Calculated properties

LAK on r²SCAN geometries run on low-density a-InGaZnO4 (ρ = 5.24 g/cm³), Ga atom (bonded to 5 O; 2.58 Å from the defect) at interstitial H (charge +1; as a hydroxyl; nearest metals Ga at 2.5 Å, Ga at 2.6 Å, Zn at 2.6 Å, In at 2.7 Å and Ga at 2.9 Å) (remark: such values missed their lab check; a learned potential made the glass; the sign means little, as η is near 1) finished: ⁷¹Ga quadrupole coupling constant (C_Q) = -11.0 MHz
r²SCAN run on amorphous In-Ga-Zn oxide (In:Ga:Zn = 3:1:2), O atom (bonded to 3 In and 1 Zn; 3.22 Å from the defect) at interstitial H (charge -1; as H on metal; nearest metals In at 1.7 Å, In at 3.1 Å, In at 3.3 Å, Ga at 3.6 Å and Zn at 3.7 Å) (remark: such values missed their lab check; a learned potential made the glass; usually not the lowest form at this charge; the sign means little, as η is near 1) finished: ¹⁷O C_Q = 2.65 MHz, ηQ = 0.95
harmonic transition-state theory on optB88-vdW//rev-vdW-DF2 run on MoO(C2H5)F3* + H* -> MoOF3* + C2H6* on Mo (110) (remark: the same calculation in rev-vdW-DF2 missed its lab check on barriers) finished: common logarithm of the rate constant of the forward reaction in s⁻¹ per site, at 200 °C and unit coverages = 1.8, common logarithm of the rate constant of the forward reaction in s⁻¹ per site, at 300 °C and unit coverages = 3.9, common logarithm of the rate constant of the forward reaction in s⁻¹ per site, at 400 °C and unit coverages = 5.4, log₁₀(k_−1/s⁻¹), reverse step, per site with θ = 1 for each reacting adsorbate, T = 300 °C = 2.7
ωB97M-V//ωB97X-D3(BJ) run on gaseous LaCl2(NHMe2), name: dichloro(dimethylamine)lanthanum (remark: not checked against measurements) finished: AIE = 4.92 eV
PBE0-D3(BJ) run on gas-phase reaction BiH2(SH) → BiH + H2S (remark: not checked against measurements; spin-orbit coupling is treated only roughly) finished: ΔrH(298 K) = 57.8 kJ mol⁻¹, reaction entropy change at 298 K, 1 bar = 117 J/(mol K)
RPBE//rev-vdW-DF2 run on loss of one H atom from adsorbed CH3C(CH3)N to the surface, forming CH3C(CH2)N* and H*, on Si-terminated NiSi2(111) (remark: not checked against measurements) finished: ΔE of reaction with adsorbates at infinite separation = 0.35 eV
PBE0-D3(BJ) on r²SCAN+rVV10 geometries run on organosilicate glass (SiCOH) with CH3/Si = 1/3 (Si30C10O55H30 model), reaction Si-O + NH3 → Si-NH2 + H-O of one molecule with one Si-O bond, for one representative 1.61 Å Si–O bond, attacked Si coordinated by 4 O, leaving O by 2 Si, Si–O–Si angle 132° (remark: the glass is a bond-switching model) finished: theoretical zone-centre energy gap of the cell prior to the molecule's arrival = 8.00 eV, theoretical HOMO–LUMO gap of the reactant-complex cell at Γ = 6.48 eV, theoretical E_LUMO − E_HOMO at Γ for the TS cell = 7.11 eV, theoretical Eg (supercell, Γ, product state) = 7.60 eV
HSE06 on r²SCAN geometries run on amorphous indium zinc oxide with an atomic In:Zn ratio of 1:5, O atom (bonded to 1 In and 3 Zn; 3.51 Å from the defect) at an O vacancy holding one H (charge -1; as H on metal; the missing O was bonded to 4 Zn; nearest metals Zn at 1.8 Å, Zn at 1.9 Å, Zn at 2.4 Å, Zn at 2.6 Å and Zn at 3.2 Å) (remark: such values missed their lab check; a learned potential made the glass; it may ionize in a larger cell; metals trap two of the electrons, and in HSE06 such forms are almost never as stable as charge +1) finished: ¹⁷O C_Q = 3.15 MHz